First-principles data

IM2 in aqueous acid hydrolysis (H3O⁺) of the Si–N bond of the silicon nitride model cluster Si(NH2)2(OH)–NHSiH3, 6 further explicit waters, etchant at 1 mol/L, associative path; at this point: adduct / B3LYP-D4/C-PCM / interatomic distance r(Si-N) for the bond to the departing group 1.737 angstrom
the fourth transition state in the aqueous cleavage of the Si-N bond of SiF3-N(SiH3)2 (a cluster model of silicon nitride) by F⁻, 4 further explicit waters, etchant at 1 mol/L, associative path; at this point: Si-N breaks / B3LYP-D4/C-PCM / interatomic distance r(Si-N) for the bond to the departing group 2.726 angstrom / imaginary frequency (absolute value) 68 cm⁻¹
product complex of the gas-phase ligand exchange Zr(N(CH3)2)4 + SiH2Cl2 → Zr(N(CH3)2)3Cl + SiH2ClN(CH3)2, multiplicity: singlet / ωB97X-D3(BJ) / r(Si–N) for the bond made in the reaction 1.81 angstrom / bond order (Mayer) of the Si–N bond formed on going from reactants to products 0.82
the second transition state in the aqueous cleavage of the Si-N bond of Si(NHSiH3)2F-NHSiH3 (a cluster model of silicon nitride) by water (helped by H3PO4), 3 further explicit waters, etchant at 1 mol/L, associative path; at this point: H transfer / B3LYP-D4/C-PCM / interatomic distance r(Si-N) for the bond to the departing group 1.802 angstrom / imaginary frequency (absolute value) 537 cm⁻¹
first-formed intermediate of the aqueous etch step in which H2O, with the help of NH3, breaks the Si-N bond of Si(NH2)(OH)2-N(SiH3)2 (a cluster representing silicon nitride), 3 further explicit waters, etchant at 1 mol/L, associative path; at this point: adduct / B3LYP-D4/C-PCM / interatomic distance r(Si-N) for the bond to the departing group 1.776 angstrom
third intermediate in the aqueous cleavage of the Si-N bond of Si(NHSiH3)(NH2)2-NHSiH3 (a cluster model of silicon nitride) by two HF, 3 further explicit waters, etchant at 1 mol/L, its parts already together, associative path; at this point: adduct / B3LYP-D4/C-PCM / interatomic distance r(Si-N) for the bond to the departing group 1.819 angstrom
second transition state in the aqueous cleavage of the Si-N bond of Si(OSiH3)2(NH2)-NHSiH3 (a cluster model of silicon oxynitride) by HF with HCl, 3 further explicit waters, etchant at 1 mol/L, its parts already together, associative path; at this point: H transfer / B3LYP-D4/C-PCM / interatomic distance r(Si-N) for the bond to the departing group 1.786 angstrom / imaginary frequency (absolute value) 874 cm⁻¹
transition state 2 of the Si(NHSiH3)(NH2)2-NHSiH3 + H2PO4⁻ reaction in water (Si-N cleavage, silicon nitride cluster model), 3 further explicit waters, etchant at 1 mol/L, associative path; at this point: H transfer / B3LYP-D4/C-PCM / interatomic distance r(Si-N) for the bond to the departing group 1.726 angstrom / imaginary frequency (absolute value) 998 cm⁻¹
second transition state in the aqueous cleavage of the Si-N bond of Si(OSiH3)2(NH2)-NHSiH3 (a cluster model of silicon oxynitride) by HF2⁻ with NH4⁺, 3 further explicit waters, etchant at 1 mol/L, its parts already together, associative path; at this point: Si-F forms / B3LYP-D4/C-PCM / interatomic distance r(Si-N) for the bond to the departing group 1.742 angstrom / imaginary frequency (absolute value) 75 cm⁻¹ / length of the forming Si–F bond 2.482 angstrom / entering group–reaction centre–leaving group angle 174 deg
second intermediate in the aqueous cleavage of the Si-N bond of Si(NH2)2(OH)-N(SiH3)2 (a cluster model of silicon nitride) by HF2⁻ with NH4⁺, 3 further explicit waters, etchant at 1 mol/L, its parts already together, associative path; at this point: adduct / B3LYP-D4/C-PCM / interatomic distance r(Si-N) for the bond to the departing group 1.741 angstrom / internuclear separation R(Si–F) of the new bond 1.649 angstrom / angle between the newly formed bond and the leaving-group bond 113 deg
the fifth intermediate in the aqueous cleavage of the Si-N bond of Si(SiH3)2(NH2)-NHSiH3 (a cluster model of silicon-rich nitride) by water (helped by H3PO4), 3 further explicit waters, etchant at 1 mol/L, associative path; at this point: adduct / B3LYP-D4/C-PCM / interatomic distance r(Si-N) for the bond to the departing group 2.204 angstrom / internuclear separation R(Si–O) of the new bond 1.657 angstrom / angle between the newly formed bond and the leaving-group bond 86 deg
the fourth intermediate in the aqueous cleavage of the Si-N bond of Si(NHSiH3)F2-NHSiH3 (a cluster model of silicon nitride) by HF2⁻ with NH4⁺, 3 further explicit waters, etchant at 1 mol/L, its parts already together, associative path; at this point: adduct / B3LYP-D4/C-PCM / interatomic distance r(Si-N) for the bond to the departing group 2.012 angstrom
the second intermediate in the aqueous cleavage of the Si-N bond of SiF3-N(CH3)SiH3 (a cluster model of SiCN) by water, 3 further explicit waters, in pure water, associative path; at this point: adduct / B3LYP-D4/C-PCM / interatomic distance r(Si-N) for the bond to the departing group 1.988 angstrom / internuclear separation R(Si–O) of the new bond 1.640 angstrom / angle between the newly formed bond and the leaving-group bond 86 deg
intermediate in the aqueous cleavage of the Si-N bond of Si(OPO(OH)2)(OH)2-NHSiH3 (a cluster model of nitride in phosphoric acid) by HO2⁻ (keeping its O-O bond), 3 further explicit waters, etchant at 1 mol/L, associative path; at this point: adduct / B3LYP-D4/C-PCM / interatomic distance r(Si-N) for the bond to the departing group 1.951 angstrom
the intermediate in the aqueous cleavage of the Si-N bond of Si(NH2)2(OH)-N(SiH3)2 (a cluster model of silicon nitride) by water (helped by NH3), 3 further explicit waters, etchant at 1 mol/L, associative path; at this point: adduct / B3LYP-D4/C-PCM / interatomic distance r(Si-N) for the bond to the departing group 1.773 angstrom
third intermediate in the aqueous cleavage of the Si-N bond of SiF3-N(CH3)2 (a cluster model of SiCN) by water (helped by H3PO4), 3 further explicit waters, etchant at 1 mol/L, associative path; at this point: adduct / B3LYP-D4/C-PCM / interatomic distance r(Si-N) for the bond to the departing group 1.943 angstrom / internuclear separation R(Si–O) of the new bond 1.660 angstrom / angle between the newly formed bond and the leaving-group bond 89 deg